Calculated properties

We ran PW91 on tetragonal VNb2GeSi5 in I4mm, tetragonal and found that its density of states N(E) averaged over approximately E_F ± 0.2 eV is 0.356 states/eV per atom.
We ran DFT-PBE on LaMnCo in Imma (+1.5% biaxial strain in the (001) plane) and found that its density of states N(E) averaged over approximately E_F ± 0.2 eV is 0.897 states/eV per atom, its spin polarisation of the electronic states near the Fermi level is -12.60 %, its maximum spin magnetic moment on a single atom is 2.874 μB, its E_strain is 1.929 meV/atom and its mean biaxial stress (tension positive) is 1.134 GPa.
When tetragonal SrCuZnGe2 in I-4m2, tetragonal (+0.75% (001) biaxial strain) is calculated with DFT-PBEsol, the density of states N(E) averaged over approximately E_F ± 0.2 eV is 0.242 states/eV per atom and the E_strain is 0.490 meV/atom.
When cubic Li2CdGe in Fm-3m, cubic is calculated with DFT-PBEsol, the density of states N(E) averaged over approximately E_F ± 0.2 eV is 0.327 states/eV per atom.
We ran DFT-PBE on orthorhombic Pt3Cd3Ga2 in Pmm2, orthorhombic and found that its density of states N(E) averaged over approximately E_F ± 0.2 eV is 0.324 states/eV per atom.
When SnGePb4 in P3m1 (at 1 GPa) is calculated with PBE+D3(BJ), the density of states N(E) averaged over approximately E_F ± 0.2 eV is 0.212 states/eV per atom.
We ran DFT (r2SCAN) on Zr2Ti3N5 in R-3m and found that its density of states N(E) averaged over approximately E_F ± 0.2 eV is 0.397 states/eV per atom.
When rhombohedral Na2H3 in R-3c, rhombohedral is calculated with DFT (r2SCAN), the density of states N(E) averaged over approximately E_F ± 0.2 eV is 0.437 states/eV per atom.
When CdPb3Te4 in Pm-3m (+2.4% biaxial strain in the (001) plane, other dimensions held) is calculated with DFT-PBEsol (remark: doubtful: the k-mesh, or the interpolation on it, may be too coarse), the density of states N(E) averaged over approximately E_F ± 0.2 eV is 0.106 states/eV per atom.
When rhombohedral HgSbSe2 in R-3m, rhombohedral is calculated with DFT-PBEsol, the density of states N(E) averaged over approximately E_F ± 0.2 eV is 0.481 states/eV per atom, the average v_F is 7.285 10⁵ m/s, the second-order elastic constant C11 is 75.20 GPa, the second-order elastic constant C12 is 57.40 GPa, the second-order elastic constant C13 is 52.81 GPa and the second-order elastic constant C33 is 63.28 GPa.
We ran DFT-PBEsol on orthorhombic CoNiSn2 in Pmma, orthorhombic and found that its density of states N(E) averaged over approximately E_F ± 0.2 eV is 0.797 states/eV per atom, its spin polarisation of the electronic states near the Fermi level is -32.68 % and its maximum spin magnetic moment on a single atom is 0.474 μB.
We ran PW91 on LaZn2 in P6/mmm and found that its density of states N(E) averaged over approximately E_F ± 0.2 eV is 0.827 states/eV per atom and its average v_F is 4.006 10⁵ m/s.
When monoclinic Ag5In4Sn in Cm, monoclinic (+1% (010) biaxial strain) is calculated with DFT-PBEsol, the density of states N(E) averaged over approximately E_F ± 0.2 eV is 0.327 states/eV per atom and the mean biaxial stress (tension positive) is 0.746 GPa.
When BaAg4PSb in R3m is calculated with revPBE (remark: doubtful: the average over energy may be far from the value at the Fermi level itself, and can even change the other way), the density of states N(E) averaged over approximately E_F ± 0.2 eV is 0.163 states/eV per atom.
We ran DFT-PBEsol on CoAgAl2 in P4/mmm (-2.4% biaxial strain in the (001) plane) and found that its density of states N(E) averaged over approximately E_F ± 0.2 eV is 0.387 states/eV per atom, its spin polarisation of the electronic states near the Fermi level is 19.00 %, its maximum spin magnetic moment on a single atom is 0.412 μB, its E_strain is 6.351 meV/atom and its mean biaxial stress (tension positive) is -3.168 GPa.
We ran LDA (VWN) on antiperovskite Cr3GaN and found that its density of states N(E) averaged over approximately E_F ± 0.2 eV is 1.001 states/eV per atom.